Computed values

When cubic Mg$_3$BeC$_2$ in #224 is calculated with SG4, the electron effective mass is 0.25 mₑ.